{"formula": "LiTlZnSe2", "sg": "P3m1", "case": "Sb substituting for Se (next to 1 Li and 3 Zn), 1 in 12", "xc": "r2SCAN", "remark": "doubtful: the moment doesn't fit the electron count, so bands are partly filled on this k-mesh", "net spin moment of the cell [μB]": 0.555, "largest spin moment on one atom [μB]": 0.118}